First-principles data

Ru2CrV (P4/mmm, #123) was studied in BEEF-vdW (remark: doubtful: the cell and its end members may not have kept one structure), where its mixing energy relative to VRu and CrRu in the Pm-3m structure equals -36.81 meV/atom.
Within PBEsol+SOC, Ru4CrV3 (Im-3m, #229) (remark: doubtful: the cell and its end members may not have kept one structure) is found to have a mixing energy relative to VRu and CrRu in the Pm-3m structure of -25.06 meV/atom.